{"formula": "KCu2Se2", "sg": "I4/mmm", "xc": "r2SCAN+rVV10, for the best-conducting or the mean polarisation", "first plasmon energy E_p (best-conducting or mean polarisation) [eV]": 1.56}
{"formula": "RbGeH3", "sg": "No. 11", "xc": "r²SCAN", "magnetic moment per atom [Bohr magnetons per atom]": 0.00}
{"formula": "Sr(PF6)F", "sg": "P21/c", "xc": "r²SCAN", "calculated band gap E_g [eV]": 7.78}
{"formula": "KGa3", "sg": "No. 119", "case": "gap: HSE06, wavelength: 1550, thickness: 500", "xc": "an independent-particle absorption spectrum (r2SCAN, shifted to HSE06's gap)", "calculated optical absorption edge minus bandgap [eV]": 0.10}